Relaxed structures from a DFT study of a vacancy of Zn in ZnSe (F-43m)

They can include metastable forms and reference structures, such as a clean host or a free molecule. Learned potentials proposed many of the starting structures, and made any amorphous part.

A periodic cell (Se128Zn127, charge -1, net moment 1 μB), relaxed in HSEsol:
255
Lattice="-11.2665 11.2665 11.2665 11.2665 -11.2665 11.2665 11.2665 11.2665 -11.2665" pbc="T T T"
Se 9.982 9.982 -9.927
Se 9.86 7.04 -7.042
Se 12.658 9.835 -7.044
Se 7.04 9.861 -7.042
Se 9.834 12.658 -7.044
Zn 16.897 5.633 -5.635
Zn 8.447 8.447 -5.646
Zn 14.074 8.448 -5.641
Zn 8.448 14.075 -5.641
Se 9.859 4.224 -4.224
Se 15.492 4.223 -4.224
Se 7.04 7.041 -4.224
Se 12.674 7.038 -4.222
Se 4.224 9.86 -4.224
Se 9.857 9.858 -4.23
Se 7.037 12.674 -4.222
Se 4.222 15.493 -4.224
Zn 11.267 2.816 -2.817
Zn 8.447 5.632 -2.818
Zn 14.084 5.631 -2.817
Zn 5.632 8.448 -2.818
Zn 11.263 8.451 -2.821
Zn 2.815 11.268 -2.817
Zn 8.451 11.264 -2.821
Zn 5.63 14.085 -2.817
Se 9.858 1.407 -1.408
Se 15.498 1.406 -1.406
Se 7.039 4.221 -1.409
Se 12.675 4.223 -1.406
Se 4.221 7.039 -1.409
Se 9.856 7.041 -1.407
Se 1.406 9.858 -1.408
Se 7.04 9.857 -1.407
Se 4.222 12.676 -1.406
Se 1.405 15.499 -1.406
Zn 2.794 2.795 -0.059
Zn 19.76 2.753 -0.081
Zn 2.752 19.761 -0.081
Zn 5.614 0 0
Zn 11.269 -0.001 -0.001
Zn 16.931 0.003 0.004
Zn 8.449 2.817 0.001
Zn 14.092 2.813 -0.002
Zn 0 5.615 0
Zn 5.621 5.622 -0.004
Zn 11.268 5.634 0.002
Zn 16.903 5.626 -0.002
Zn 2.816 8.449 0.001
Zn 8.445 8.446 0.002
Zn -0.002 11.27 -0.001
Zn 5.633 11.268 0.002
Zn 11.265 11.266 0.004
Zn 2.812 14.092 -0.002
Zn 0.003 16.932 0.004
Zn 5.625 16.903 -0.002
Se 9.858 -1.408 1.407
Se 15.498 -1.407 1.406
Se 1.415 1.416 1.416
Se 7.04 1.406 1.406
Se 12.675 1.409 1.41
Se 18.328 1.409 1.409
Se 4.2 4.2 1.397
Se 9.857 4.227 1.412
Se 15.492 4.223 1.412
Se 1.405 7.04 1.406
Se 7.031 7.032 1.409
Se 12.673 7.042 1.412
Se -1.409 9.858 1.407
Se 4.226 9.857 1.412
Se 9.854 9.855 1.411
Se 1.409 12.676 1.41
Se 7.042 12.674 1.412
Se -1.407 15.499 1.406
Se 4.222 15.493 1.412
Se 1.408 18.329 1.409
Zn 11.267 -2.817 2.816
Zn 2.794 -0.059 2.795
Zn 19.76 -0.081 2.753
Zn 8.449 0.001 2.817
Zn 14.092 -0.002 2.813
Zn -0.059 2.795 2.795
Zn 5.625 2.809 2.809
Zn 11.27 2.821 2.821
Zn 16.918 2.801 2.801
Zn 2.808 5.625 2.809
Zn 8.45 5.637 2.824
Zn 14.085 5.631 2.819
Zn 0.001 8.449 2.817
Zn 5.636 8.451 2.824
Zn 11.267 8.452 2.827
Zn -2.818 11.268 2.816
Zn 2.82 11.271 2.821
Zn 8.452 11.268 2.827
Zn -0.003 14.092 2.813
Zn 5.63 14.086 2.819
Zn 2.8 16.918 2.801
Zn -0.082 19.761 2.753
Se 9.859 -4.224 4.224
Se 15.492 -4.224 4.223
Se 7.039 -1.409 4.221
Se 12.675 -1.406 4.223
Se 4.2 1.397 4.201
Se 9.857 1.411 4.227
Se 15.492 1.411 4.223
Se 1.396 4.2 4.201
Se 7.032 4.221 4.222
Se 12.67 4.233 4.234
Se 18.305 4.224 4.225
Se -1.41 7.039 4.221
Se 4.221 7.032 4.222
Se 9.854 7.047 4.235
Se -4.225 9.86 4.224
Se 1.411 9.857 4.227
Se 7.046 9.854 4.235
Se -1.406 12.676 4.223
Se 4.233 12.671 4.234
Se -4.225 15.493 4.223
Se 1.411 15.493 4.223
Se 4.224 18.306 4.225
Zn 16.897 -5.635 5.633
Zn 8.447 -2.818 5.632
Zn 14.084 -2.817 5.631
Zn 0 0 5.615
Zn 5.621 -0.005 5.622
Zn 11.268 0.001 5.634
Zn 16.902 -0.002 5.626
Zn 2.808 2.809 5.626
Zn 8.45 2.824 5.637
Zn 14.085 2.818 5.631
Zn -0.005 5.622 5.622
Zn 5.639 5.64 5.64
Zn 16.899 5.631 5.632
Zn -2.819 8.448 5.632
Zn 14.08 8.448 5.647
Zn 2.823 8.451 5.637
Zn 0.001 11.268 5.634
Zn -2.818 14.085 5.631
Zn 2.818 14.086 5.631
Zn 8.447 14.081 5.647
Zn -0.003 16.903 5.626
Zn 11.272 5.654 5.654
Zn 8.472 8.473 5.667
Zn 5.653 11.272 5.654
Se 9.86 -7.042 7.041
Se 7.04 -4.224 7.041
Se 12.674 -4.222 7.038
Se 4.221 -1.409 7.04
Se 9.856 -1.407 7.041
Se 1.405 1.406 7.041
Se 7.031 1.409 7.032
Se 12.673 1.412 7.043
Se -1.41 4.221 7.04
Se 4.221 4.221 7.033
Se 9.854 4.234 7.047
Se -4.225 7.041 7.041
Se 1.409 7.032 7.032
Se 7.046 7.047 7.047
Se -7.043 9.861 7.041
Se -1.408 9.857 7.041
Se 4.234 9.854 7.047
Se -4.223 12.674 7.038
Se 1.411 12.674 7.043
Se 12.665 7.065 7.065
Se 9.87 9.87 7.077
Se 7.064 12.666 7.065
Zn 8.447 -5.647 8.448
Zn 14.074 -5.641 8.448
Zn 5.632 -2.818 8.448
Zn 2.816 0.001 8.449
Zn 8.445 0.002 8.446
Zn 0 2.817 8.449
Zn -2.819 5.632 8.448
Zn 14.08 5.647 8.448
Zn -5.647 8.447 8.448
Zn 0.001 8.446 8.446
Zn -5.642 14.075 8.448
Zn 5.646 14.081 8.448
Zn 11.263 -2.822 8.452
Zn 5.636 2.824 8.451
Zn 11.267 2.827 8.452
Zn 2.823 5.637 8.451
Zn 8.472 5.666 8.473
Zn 5.666 8.473 8.473
Zn 11.339 8.541 8.541
Zn -2.822 11.264 8.452
Zn 2.826 11.268 8.452
Zn 8.54 11.339 8.541
Se 12.658 -7.044 9.835
Se -7.045 12.658 9.835
Se 7.04 -7.042 9.861
Se 4.224 -4.224 9.86
Se 9.857 -4.23 9.858
Se 1.406 -1.408 9.859
Se 7.04 -1.407 9.857
Se -1.409 1.407 9.859
Se 4.226 1.411 9.858
Se 9.854 1.411 9.855
Se -4.225 4.224 9.86
Se 1.411 4.227 9.858
Se 7.046 4.234 9.854
Se -7.043 7.04 9.861
Se -1.408 7.041 9.857
Se 4.234 7.047 9.854
Se 9.87 7.077 9.87
Se -4.231 9.858 9.858
Se 1.41 9.855 9.855
Se 7.076 9.87 9.87
Se 9.982 -9.927 9.983
Se -9.928 9.982 9.983
Zn 2.815 -2.817 11.268
Zn 8.451 -2.822 11.264
Zn 5.633 0.001 11.269
Zn -2.818 2.816 11.268
Zn 2.82 2.821 11.271
Zn 8.452 2.827 11.268
Zn 0.001 5.634 11.269
Zn 5.653 5.654 11.273
Zn -2.822 8.451 11.264
Zn 2.826 8.452 11.268
Zn 8.54 8.541 11.34
Se 9.834 -7.044 12.659
Se 7.037 -4.222 12.675
Se 4.222 -1.406 12.676
Se 1.409 1.409 12.676
Se 7.042 1.412 12.674
Se -1.407 4.223 12.676
Se 4.233 4.233 12.671
Se -4.223 7.038 12.675
Se 1.411 7.042 12.674
Se 7.064 7.065 12.666
Se -7.045 9.835 12.659
Zn 8.448 -5.641 14.075
Zn 5.63 -2.817 14.085
Zn 2.812 -0.002 14.093
Zn -0.003 2.813 14.093
Zn 5.63 2.818 14.086
Zn -2.818 5.631 14.085
Zn 2.818 5.631 14.086
Zn 8.447 5.647 14.081
Zn -5.642 8.448 14.075
Zn 5.646 8.448 14.081
Se 4.222 -4.224 15.493
Se 1.405 -1.407 15.499
Se -1.407 1.406 15.499
Se 4.222 1.411 15.493
Se -4.225 4.223 15.493
Se 1.411 4.223 15.493
Zn 0.003 0.003 16.932
Zn 5.625 -0.002 16.903
Zn 2.8 2.801 16.919
Zn -0.003 5.626 16.903
Se 1.408 1.409 18.329
Se 4.224 4.224 18.306
Zn 2.752 -0.081 19.761
Zn -0.082 2.753 19.761

A periodic cell (Se128Zn127, charge -2), relaxed in HSEsol:
255
Lattice="-11.2665 11.2665 11.2665 11.2665 -11.2665 11.2665 11.2665 11.2665 -11.2665" pbc="T T T"
Se 9.952 9.952 -9.953
Zn 11.19 8.52 -8.52
Zn 8.52 11.19 -8.52
Se 9.864 7.046 -7.046
Se 7.046 9.864 -7.046
Zn 8.449 8.449 -5.65
Zn 5.627 5.627 -5.628
Zn 11.261 5.643 -5.643
Zn 5.643 11.261 -5.643
Se 4.222 4.222 -4.222
Se 9.86 4.225 -4.225
Se 15.492 4.225 -4.225
Se 7.041 7.041 -4.226
Se 12.677 7.044 -4.229
Se 4.225 9.86 -4.225
Se 9.86 9.86 -4.234
Se 7.044 12.677 -4.229
Se 4.225 15.492 -4.225
Zn 5.606 2.797 -2.797
Zn 11.265 2.816 -2.816
Zn 16.916 2.817 -2.818
Zn 2.797 5.605 -2.797
Zn 8.444 5.629 -2.817
Zn 14.083 5.636 -2.822
Zn 5.63 8.444 -2.817
Zn 11.263 8.453 -2.828
Zn 2.816 11.265 -2.816
Zn 8.453 11.263 -2.828
Zn 5.636 14.083 -2.822
Zn 2.817 16.916 -2.818
Se 4.2 1.406 -1.407
Se 9.855 1.407 -1.408
Se 15.501 1.406 -1.407
Se 1.406 4.2 -1.407
Se 7.037 4.222 -1.411
Se 12.677 4.224 -1.408
Se 4.222 7.037 -1.411
Se 9.858 7.042 -1.41
Se 1.408 9.855 -1.408
Se 7.042 9.858 -1.41
Se 4.224 12.676 -1.408
Se 1.406 15.5 -1.406
Zn 5.591 0 0
Zn 11.266 0 0
Zn 16.942 0 0
Zn 8.438 2.813 0.003
Zn 14.095 2.813 -0.003
Zn 0 5.591 0
Zn 5.623 5.623 0.005
Zn 11.266 5.633 0
Zn 2.813 8.438 0.003
Zn 8.45 8.45 0.001
Zn 0 11.266 0
Zn 5.633 11.266 0
Zn 2.813 14.094 -0.003
Zn 0 16.942 0
Zn 2.746 2.746 0.076
Se 1.314 1.314 1.314
Se 4.2 -1.407 1.406
Se 9.856 -1.408 1.408
Se 15.501 -1.407 1.406
Se 7.032 1.406 1.406
Se 12.677 1.407 1.408
Se 18.332 1.406 1.406
Se -1.407 4.2 1.406
Se 4.22 4.22 1.402
Se 9.856 4.224 1.408
Se 15.495 4.222 1.41
Se 1.406 7.032 1.406
Se 7.041 7.041 1.406
Se 12.674 7.042 1.41
Se -1.408 9.855 1.408
Se 4.224 9.856 1.408
Se 9.859 9.858 1.411
Se 1.408 12.677 1.408
Se 7.042 12.674 1.41
Se -1.407 15.5 1.406
Se 4.222 15.495 1.41
Se 1.406 18.332 1.406
Zn 2.746 0.076 2.746
Zn 0.076 2.746 2.746
Zn 5.606 -2.798 2.797
Zn 11.265 -2.817 2.816
Zn 16.916 -2.818 2.817
Zn 8.438 0.003 2.813
Zn 14.095 -0.004 2.813
Zn 5.616 2.817 2.817
Zn 11.267 2.816 2.816
Zn 16.927 2.797 2.797
Zn -2.797 5.605 2.797
Zn 2.817 5.616 2.817
Zn 8.45 5.636 2.822
Zn 14.089 5.629 2.817
Zn 0.003 8.438 2.813
Zn 5.636 8.449 2.822
Zn 11.27 8.453 2.828
Zn -2.817 11.265 2.816
Zn 2.816 11.267 2.816
Zn 8.453 11.269 2.828
Zn -0.003 14.094 2.813
Zn 5.63 14.088 2.816
Zn -2.818 16.916 2.817
Zn 2.797 16.927 2.797
Se 4.222 -4.223 4.222
Se 9.86 -4.226 4.225
Se 15.492 -4.225 4.225
Se 1.406 -1.407 4.2
Se 7.037 -1.411 4.222
Se 12.677 -1.408 4.224
Se -1.407 1.406 4.2
Se 4.22 1.401 4.22
Se 9.856 1.407 4.224
Se 15.495 1.41 4.222
Se -4.222 4.222 4.222
Se 1.402 4.22 4.22
Se 7.041 4.225 4.225
Se 12.673 4.225 4.225
Se -1.411 7.037 4.222
Se 4.225 7.04 4.225
Se 9.856 7.044 4.229
Se -4.225 9.86 4.225
Se 1.408 9.856 4.224
Se 7.044 9.856 4.229
Se -1.408 12.676 4.224
Se 4.225 12.673 4.225
Se -4.225 15.492 4.225
Se 1.41 15.495 4.222
Zn 5.627 -5.628 5.627
Zn 11.261 -5.643 5.643
Zn 2.797 -2.798 5.606
Zn 8.444 -2.817 5.63
Zn 14.083 -2.823 5.637
Zn 0 0 5.591
Zn 5.623 0.005 5.623
Zn 11.266 0 5.633
Zn -2.797 2.797 5.606
Zn 2.817 2.817 5.616
Zn 8.45 2.822 5.637
Zn 14.089 2.816 5.63
Zn -5.628 5.627 5.627
Zn 0.005 5.623 5.623
Zn 5.639 5.639 5.639
Zn 11.272 5.643 5.643
Zn -2.817 8.444 5.63
Zn 2.822 8.449 5.637
Zn -5.643 11.261 5.643
Zn 0 11.266 5.633
Zn 5.643 11.272 5.643
Zn -2.822 14.083 5.636
Zn 2.816 14.088 5.63
Zn 8.469 8.469 5.661
Se 9.864 -7.047 7.046
Se 7.041 -4.226 7.041
Se 12.677 -4.229 7.044
Se 4.222 -1.411 7.037
Se 9.858 -1.411 7.042
Se 1.406 1.406 7.032
Se 7.041 1.406 7.041
Se 12.674 1.41 7.042
Se -1.411 4.222 7.037
Se 4.225 4.225 7.041
Se 9.856 4.229 7.044
Se -4.226 7.041 7.041
Se 1.406 7.041 7.041
Se 7.044 7.044 7.044
Se 12.668 7.046 7.046
Se -7.046 9.864 7.046
Se -1.411 9.858 7.042
Se 4.229 9.856 7.044
Se -4.229 12.677 7.044
Se 1.41 12.674 7.042
Se 7.046 12.668 7.046
Se 9.86 9.86 7.066
Zn 8.449 -5.651 8.449
Zn 5.63 -2.817 8.444
Zn 2.813 0.003 8.438
Zn 0.003 2.813 8.438
Zn 5.636 2.822 8.45
Zn -2.817 5.629 8.444
Zn 2.822 5.636 8.45
Zn -5.65 8.449 8.449
Zn 11.19 -8.521 8.52
Zn 11.263 -2.829 8.453
Zn 8.45 0.001 8.45
Zn 11.27 2.828 8.453
Zn 8.469 5.66 8.469
Zn 0.001 8.45 8.45
Zn 5.661 8.469 8.469
Zn 11.343 8.52 8.52
Zn -8.521 11.19 8.52
Zn -2.828 11.263 8.453
Zn 2.828 11.269 8.453
Zn 8.52 11.343 8.52
Se 7.046 -7.047 9.864
Se 4.225 -4.226 9.86
Se 9.86 -4.235 9.86
Se 1.408 -1.408 9.856
Se 7.042 -1.411 9.859
Se -1.408 1.407 9.856
Se 4.224 1.407 9.856
Se 9.859 1.41 9.859
Se -4.225 4.225 9.86
Se 1.408 4.224 9.856
Se 7.044 4.229 9.856
Se -7.046 7.046 9.864
Se -1.41 7.042 9.859
Se 4.229 7.044 9.856
Se 9.86 7.066 9.86
Se -4.234 9.86 9.86
Se 1.411 9.858 9.859
Se 7.066 9.86 9.86
Se 9.952 -9.953 9.952
Se -9.953 9.952 9.952
Zn 8.52 -8.521 11.19
Zn -8.521 8.52 11.19
Zn 5.643 -5.643 11.261
Zn 2.816 -2.817 11.265
Zn 8.453 -2.829 11.263
Zn 0 0 11.266
Zn 5.633 0 11.266
Zn -2.816 2.816 11.265
Zn 2.816 2.816 11.267
Zn 8.453 2.828 11.27
Zn -5.643 5.643 11.261
Zn 0 5.633 11.266
Zn 5.643 5.643 11.272
Zn -2.828 8.453 11.263
Zn 2.828 8.453 11.27
Zn 8.52 8.52 11.343
Se 7.044 -4.229 12.677
Se 4.224 -1.408 12.677
Se 1.408 1.407 12.677
Se 7.042 1.41 12.674
Se -1.408 4.224 12.677
Se 4.225 4.225 12.673
Se -4.229 7.044 12.677
Se 1.41 7.042 12.674
Se 7.046 7.046 12.668
Zn 5.636 -2.823 14.083
Zn 2.813 -0.004 14.095
Zn -0.003 2.813 14.095
Zn 5.63 2.816 14.089
Zn -2.822 5.636 14.083
Zn 2.816 5.629 14.089
Se 4.225 -4.225 15.492
Se 1.406 -1.407 15.501
Se -1.407 1.406 15.501
Se 4.222 1.41 15.495
Se -4.225 4.225 15.492
Se 1.41 4.222 15.495
Zn 2.817 -2.818 16.916
Zn 0 0 16.942
Zn -2.818 2.817 16.916
Zn 2.797 2.797 16.927
Se 1.406 1.406 18.332
